Simulation summary

Q: What does vdW-DF2 give for Na₂AlScTeSe₃ (space group C2/m, no. 12) (remark: doubtful: it includes the strain energy of another functional's geometry)?
A: The formation energy from the elements is -1.18 eV per atom.